Calculated properties

LiFeO2 (lithium iron dioxide) (space group P63mc, No. 186), ε_biax = +1.5% in the (0001) plane
functional: r²SCAN
remark: not the ground state
maximum atom-resolved spin moment: 4.096 μ_B
experimental value: unstrained LiFeO2 (tetragonal, I41/amd): ordered moment 4.5 μB (for Fe, 77 K)

NaYV2O6 (space group Pmn21, No. 31)
functional: r²SCAN
maximum atom-resolved spin moment: 0.940 μ_B